Calculated properties

a-Al$_{2}$O$_{3}$ with an OH site density of 7.2 sites/nm², reaction [C2H3O2]* + HfCl4 → Cl* + [C2H3O2]HfCl3* at a full inhibitor layer of acetic acid (bound by AcOH + OH* → C2H3O2* + H2O; 5.4 per nm²), 1.11 nm² cell, gas at 10 Pa; transition-state theory on optB88-vdW//r²SCAN+rVV10 (remark: not checked against measurements; one patch of a glass that a learned potential made; the product can fall back, so it assumes a further step that takes 1 s; the reference layer relaxed to a lower form; the slab has a lower form; with estimated vibrations); lg(r$_{net}$ / s⁻¹) per site, competing pathways excluded, T = 150 °C -24.5; lg(r$_{net}$ / s⁻¹) per site, competing pathways excluded, T = 250 °C -19.8; lg(r$_{net}$ / s⁻¹) per site, competing pathways excluded, T = 350 °C -17.9
Mo(110) (clean surface), reaction MoO2Cl2 → MoO2Cl* + Cl* at a full inhibitor layer of 3-hexyne (bound by hexyne → C6H9* + ½ H2; 3.3 per nm²), 1.54 nm² cell, gas at 10 Pa; transition-state theory on r²SCAN+rVV10 (remark: not checked against measurements; from a constrained structure, not a true saddle; the adsorbed precursor is ionized, so this holds only at about one per cell; the top may be a constrained point on the way into the layer; with estimated vibrations); activation energy for reaction out of the adsorbed state from the Arrhenius equation at 400 °C 0.39 eV; log10 of the forward prefactor in s⁻¹ at 400 °C, with the adsorbed state as the initial state 11.8; decadic logarithm of the rate coefficient in s⁻¹ for reaction out of the adsorbed state at 400 °C 8.9
Cu(111) (clean surface), reaction [C6H6N]* + Hf(OiPr)4 → OiPr* + [C6H6N]Hf(OiPr)3 (Hf(OiPr)4 = tetraisopropoxohafnium) at a full inhibitor layer of aniline (bound by aniline → C6H6N* + ½ H2; 5.4 per nm²), 1.48 nm² cell, gas at 10 Pa; transition-state theory on optB88-vdW//r²SCAN+rVV10 (remark: not checked against measurements; a surface atom is drawn up, over an unknown barrier; an inhibitor lifts off the surface, over an unknown barrier; an unconfirmed saddle; with estimated vibrations); lg(r$_{net}$ / s⁻¹) per site, competing pathways excluded, T = 150 °C -17.9; lg(r$_{net}$ / s⁻¹) per site, competing pathways excluded, T = 250 °C -17.7; lg(r$_{net}$ / s⁻¹) per site, competing pathways excluded, T = 350 °C -15.0
germanium-doped ZrO$_{2}$ in the polar Pca2_1 phase, Ge on 6.25% of cation sites, (001) film at -1% biaxial strain, one quasi-random Zr30Ge2O64 cell, uniform polarization reversal through the tetragonal structure; r²SCAN+rVV10; volume per cation at the transition state 33.43 Å3; calculated energy gap (at the transition state) 4.47 eV
the reaction CH3NCCH2* → CH3N* + CH2C* on Al/Ni-terminated NiAl(110); harmonic transition-state theory on rev-vdW-DF2 (remark: this method missed its lab check on barriers); log10 k$_{fwd}$ (s⁻¹) at 200 °C 1.3; log10 k$_{fwd}$ (s⁻¹) at 300 °C 3.4; log10 k$_{fwd}$ (s⁻¹) at 400 °C 4.9; log10 of the reverse rate coefficient in s⁻¹ per surface site at 300 °C, for unit coverages of the reacting species 2.3; log10 of the reactive sticking coefficient at 300 °C -0.1
methylated amorphous SiO$_{2}$ with 2.8 × 10¹⁴ Si-CH$_{3}$/cm² and 1.4 × 10¹⁴ OH/cm² (SiOCH model), reaction O-H* + Hf(MeCp)2Me(OMe) → O-Hf(MeCp)2(OMe)* + CH4 (Hf(MeCp)2Me(OMe) = methoxo(methyl)bis(methylcyclopentadienyl)hafnium), 1.45 nm² cell, gas at 10 Pa; transition-state theory on optB88-vdW//r²SCAN+rVV10 (remark: r2SCAN+rVV10 missed its lab check on sticking probabilities; one patch of a glass that a learned potential made; the slab may have a lower form; with estimated vibrations); decadic logarithm of the rate coefficient in s⁻¹ for reaction out of the adsorbed state at 250 °C 5.9
bare W(110), HfCl4 adsorbed on a full inhibitor layer of diethyl sulfide (bound by Et2S → C2H5S* + C2H5*; 2.7 per nm²), 1.48 nm² cell; r²SCAN+rVV10; shortest chlorine–hydrogen distance, from the molecule to an inhibitor 2.84 Å; precursor Hf height relative to the top of the undisturbed layer (highest heavy atom) 2.0 Å; net Bader charge of the adsorbed molecule -0.06 e
interstitial H in amorphous In-Ga-Zn oxide (In:Ga:Zn = 1:1:4), charge -1, as a hydroxyl whose O is bonded to Zn at 1.93 Å, In at 2.22 Å, with the next O 2.5 Å from H; r2SCAN (remark: a learned potential made the glass; this method's wavenumbers just missed their lab check); calculated harmonic O-H stretch frequency 3747 cm^-1; O-H bond length 0.966 Å; q$_{Bader}$(H) 0.56 e
Li-Cd-Sn compound Li$_{2}$CdSn (Fm$\bar{3}$m), r2SCAN structure; r²SCAN + Boltzmann transport with a constant mean free path (remark: this method missed its lab check; the lattice has imaginary phonons at 295 K in one or more functionals; the mean Hall coefficient's sign depends on the scattering that is assumed; the bands' parts of the mean Hall coefficient nearly cancel, so unequal scattering could change even its sign); ordinary R$_{H}$ (295 K, B → 0) 1.26 ×10⁻¹⁰ m³/C
In-Ga-Zn oxide (amorphous, 3:2:1 metal atomic ratio), O vacancy (charge +1; the missing O was bonded to 1 In, 1 Ga and 1 Zn; nearest metals Zn at 2.1 Å, In at 2.4 Å, Ga at 2.4 Å, Ga at 2.6 Å and Zn at 3.2 Å); HSE06 (remark: not checked against measurements; a learned potential made the glass); E$_{q}$ − ½(E_(q−1) + E_(q+1)) (> 0: charge state q never stable) 1.59 eV
isolated neutral Rb–Pb atom pair, lowest electronic state found, spin-unrestricted; scalar-relativistic CCSD(T) (remark: unlike r2SCAN's); N$_{α}$ − N$_{β}$ at R = 0.6 Å 3
In-Ga-Zn oxide (amorphous, 3:1:1 metal atomic ratio), O atom (neighbours Ga at 1.87 Å (which has 5 O), In at 2.18 Å (5 O), In at 2.25 Å (6 O), In at 2.30 Å (5 O)), defect-free, quenched sample 3; r2SCAN (remark: not checked against measurements; a learned potential made the glass); ΔE$_{B}$(O 1s, initial state) with respect to the pristine-film O average 0.30 eV
InGaZnO$_{4}$ (amorphous, 6.9 surface OH per nm²), surface Ga atom (bonded to 5 O; 1.8 Å below the surface's top heavy atom); HSE06 ΔSCF on r²SCAN+rVV10 geometries (remark: its lab check passed, but had no case like this; one small patch, and a learned potential made the glass; the surface is metastable, as it has a lower form); Ga 2p3/2 CLS relative to the substrate component 0.57 eV
isolated neutral Sc–Lu atom pair, lowest electronic state found, relative to the separate atoms; scalar-relativistic LDA (remark: not checked against measurements); two-body interaction energy at 2.2 Å separation -1.108 eV; two-body interaction energy at 2.4 Å separation -1.818 eV
aqueous [CrO2F2], tetrahedral, singlet; B3LYP-D4/C-PCM with no outer waters; bond distance R(Cr–F) 1.721 Å; Cr–oxo bond length 1.548 Å
perovskite phase of KTaO$_{3}$, (001) film at -1% biaxial strain, space group P4mm, pseudocubic axes a ≤ b; r²SCAN+rVV10 (remark: this method missed its lab check; functionals disagree on how polar it is; the cell is polar, so this may be a frozen ferroelectric's response; r2SCAN+rVV10 missed a lab check of how strain shifts anatase's soft mode; the soft mode is very sensitive to the pseudopotentials); soft TO mode frequency for E ∥ a 143 cm^-1; soft-mode frequency along the b axis 143 cm^-1; soft-mode wavenumber along c 104 cm^-1; a-axis soft-mode contribution normalized to the a-axis ionic dielectric constant 0.79; soft-mode dielectric strength normalised to the sum over all polar phonons (E ∥ b) 0.79; soft-mode share of the c-axis lattice permittivity 0.93